Calculations on Ti$_2$Nb$_3$N$_5$ [R$\bar{3}$m] with AM05 yield a density of states within about 0.2 eV of the Fermi level of 0.447 states/eV per atom.

With DFT-PBE, we obtain for Ni$_2$GeSi [Pmc2$_1$] a density of states within about 0.2 eV of the Fermi level of 0.274 states/eV per atom.

With DFT-PBEsol, we obtain for Ni$_3$Sn$_4$ [C2/m] (-0.5% biaxial strain in the (001) plane) a density of states within about 0.2 eV of the Fermi level of 0.401 states/eV per atom, an energy relative to the unstrained cell of 0.554 meV/atom and a mean in-plane stress, positive in tension of -0.960 GPa.

Calculations on TaNb$_3$N$_4$ [P3m1] with DFT-PBE yield a density of states within about 0.2 eV of the Fermi level of 0.279 states/eV per atom.

With rSCAN, we obtain for Cd$_5$Se$_2$Te$_3$ [R$\bar{3}$m] a density of states within about 0.2 eV of the Fermi level of 0.224 states/eV per atom.

With WC, we obtain for NbN [Fm$\bar{3}$m] (at 7.5 GPa) (remark: doubtful) a density of states within about 0.2 eV of the Fermi level of 0.439 states/eV per atom.

Calculations on Fe$_3$CoPtNi [P4mm] with DFT-PBE yield a density of states within about 0.2 eV of the Fermi level of 0.922 states/eV per atom, a spin polarisation near the Fermi level of -62.55 % and a largest spin moment on one atom of 2.782 μB.

With DFT-PBEsol, we obtain for Hf$_4$CN$_3$ [Cmmm] (-0.75% uniaxial strain along [010]) a density of states within about 0.2 eV of the Fermi level of 0.240 states/eV per atom, an energy relative to the unstrained cell of 1.211 meV/atom and a uniaxial stress, positive in tension of -4.600 GPa.

With r2SCAN+D3(BJ), we obtain for InBi [P4/nmm] (+1.5% biaxial strain in the (001) plane) a density of states within about 0.2 eV of the Fermi level of 0.303 states/eV per atom.

With DFT-PBE, we obtain for Pt2Ni2SiGe3 [Pm] (-3% biaxial strain in the (001) plane) a density of states within about 0.2 eV of the Fermi level of 0.390 states/eV per atom, an energy relative to the unstrained cell of 19.22 meV/atom and a mean in-plane stress, positive in tension of -6.894 GPa.

With DFT-PBEsol, we obtain for W$_6$PtCo [Pm$\bar{3}$] (on the lattice of W6PtAl) a density of states within about 0.2 eV of the Fermi level of 1.059 states/eV per atom and a spin polarisation near the Fermi level of -16.28 %.

Calculations on WP$_2$ [C2/m] (+2% uniaxial strain along [001]) with optB88-vdW yield a density of states within about 0.2 eV of the Fermi level of 0.246 states/eV per atom.

With DFT-r2SCAN, we obtain for Ta$_4$Ru$_2$N$_3$ [C2/m] (-0.75% biaxial strain in the (001) plane) a density of states within about 0.2 eV of the Fermi level of 0.580 states/eV per atom, an energy relative to the unstrained cell of 1.965 meV/atom and a mean in-plane stress, positive in tension of -2.931 GPa.

Calculations on CsCl-type RuTi with DFT-PBE yield a density of states within about 0.2 eV of the Fermi level of 0.257 states/eV per atom and a mean Fermi velocity of 7.056 10⁵ m/s.

With GFN1-xTB (tight binding), we obtain for CSi$_3$ [P3m1] a density of states within about 0.2 eV of the Fermi level of 0.131 states/eV per atom.

Calculations on LiAu$_2$ [P$\bar{3}$m1] (+3.6% biaxial strain in the (0001) plane) with DFT (LDA) yield a density of states within about 0.2 eV of the Fermi level of 0.255 states/eV per atom and a mean Fermi velocity of 11.51 10⁵ m/s.

With DFT-PBEsol, we obtain for fluorite-type Al2Cu [Fm-3m] a density of states within about 0.2 eV of the Fermi level of 0.279 states/eV per atom and a mean Fermi velocity of 11.45 10⁵ m/s.

With revPBE, we obtain for CsCl-type PdAl a density of states within about 0.2 eV of the Fermi level of 0.315 states/eV per atom and a mean Fermi velocity of 10.49 10⁵ m/s.

Calculations on hcp Mg with DFT-r2SCAN yield a density of states within about 0.2 eV of the Fermi level of 0.362 states/eV per atom and a mean Fermi velocity of 9.767 10⁵ m/s.

Calculations on WMoN$_2$ [Pmm2] (+3% biaxial strain in the (001) plane) with DFT-PBEsol yield a density of states within about 0.2 eV of the Fermi level of 0.537 states/eV per atom, a mean Fermi velocity of 5.268 10⁵ m/s, an energy relative to the unstrained cell of 42.84 meV/atom and a mean in-plane stress, positive in tension of 21.89 GPa.

With DFT-PBEsol, we obtain for bunsenite (NiO) (-0.8% biaxial strain in the (110) plane) (remark: not the ground state) a density of states within about 0.2 eV of the Fermi level of 0.748 states/eV per atom, a mean Fermi velocity of 3.099 10⁵ m/s, a spin polarisation near the Fermi level of -8.26 % and a largest spin moment on one atom of 1.306 μB. Experimentally, unstrained NiO (rock salt, Fm-3m) has an ordered moment of 2 μB (for Ni).

Calculations on Zn$_2$AgAl [F$\bar{4}$3m] (on the lattice of Li2AgAl) with AM05 yield a density of states within about 0.2 eV of the Fermi level of 0.380 states/eV per atom and a mean Fermi velocity of 11.97 10⁵ m/s.

Calculations on TiRuAs [P$\bar{6}$2m] (at 2 GPa) with RPBE yield a density of states within about 0.2 eV of the Fermi level of 0.798 states/eV per atom.

With PBE+D4, we obtain for AuGaSSe [R3m] (on the lattice of AuSbSSe) a density of states within about 0.2 eV of the Fermi level of 0.372 states/eV per atom and a mean Fermi velocity of 4.438 10⁵ m/s.

With DFT-r2SCAN, we obtain for CuSiSb$_2$ [P4/mmm] (remark: doubtful) a density of states within about 0.2 eV of the Fermi level of 0.461 states/eV per atom and a mean Fermi velocity of 10.46 10⁵ m/s.

With DFT-r2SCAN, we obtain for cubic Laves phase ThIr$_2$ a density of states within about 0.2 eV of the Fermi level of 0.911 states/eV per atom, a shear modulus (Hill average) of 80.79 GPa, a Young's modulus (Hill average) of 215.6 GPa, an elastic constant C11 of 294.5 GPa, an elastic constant C12 of 177.7 GPa and an elastic constant C44 of 100.4 GPa.

Calculations on Na$_2$Au$_2$PbGe [Cm] (+4.5% biaxial strain in the (001) plane) with PBE+D3(BJ) yield a density of states within about 0.2 eV of the Fermi level of 0.281 states/eV per atom.

With DFT-PBE, we obtain for BiAlN$_2$ [P4/mmm] a density of states within about 0.2 eV of the Fermi level of 0.198 states/eV per atom.

With rev-vdW-DF2, we obtain for Ge$_2$Ga$_2$Se$_5$ [P$\bar{3}$m1] (at 2 GPa) a density of states within about 0.2 eV of the Fermi level of 0.183 states/eV per atom.

Calculations on MoNiP$_2$ [P$\bar{3}$m1] (+1.6% biaxial strain in the (0001) plane, other dimensions held) with DFT-PBEsol yield a density of states within about 0.2 eV of the Fermi level of 0.286 states/eV per atom, an energy relative to the unstrained cell of 9.095 meV/atom and a mean in-plane stress, positive in tension of 6.875 GPa.

With DFT-PBEsol, we obtain for Si$_3$CSn$_2$ [P3m1] (at 4 GPa) a density of states within about 0.2 eV of the Fermi level of 0.356 states/eV per atom.

Calculations on CdPbSn [Fmmm] with LDA (VWN) yield a density of states within about 0.2 eV of the Fermi level of 0.445 states/eV per atom.